Simulation summary

rev-vdW-DF2 run on reaction of Pt(CH2CHCH2)* with H* to form Pt* and CH3CHCH2* on Si-terminated PtSi(011) (cell with b < a < c) (remark: the saddle is mainly another motion than the bond's breaking) finished: TS Pt···C distance (bond cleavage) = 3.50 angstrom, dTS(C-H), forming bond = 1.10 angstrom, imaginary frequency of the transition state (magnitude, rigid slab) = 54 1/cm, transition-state net Bader charge of the adsorbate = -1.12 e, ZPE correction to the forward barrier = 0.05 eV